Computed values

With HSE06 on r2SCAN geometries, we obtain for an In atom (neighbours O at 2.03, 2.05, 2.22, 2.26, 2.27 and 2.60 Å; nearest metal Zn at 3.13 Å; 4.59 Å from the defect) at an O vacancy holding one H (charge 0; as H on metal; the missing O was bonded to 2 In and 1 Ga; nearest metals In at 1.7 Å, In at 2.1 Å, Ga at 2.9 Å, Zn at 3.0 Å and Ga at 3.1 Å) in low-density a-InGaZnO4 (ρ = 5.53 g/cm³) (remark: not checked against measurements; a learned potential made the glass; it may ionize in a larger cell; this method's Ga and In couplings were 30 to 70% too small in two measured radicals; the isotropic part lacks core polarization; this form is never the stable one in HSE06) a Fermi contact term for ¹¹⁵In of 69.8 MHz, an A_min(¹¹⁵In) (hyperfine principal value of smallest magnitude) of 69.0 MHz, a second-strongest principal hyperfine coupling to the indium-115 nucleus of 69.4 MHz and a largest-magnitude eigenvalue of the In-115 hyperfine matrix of 71.0 MHz.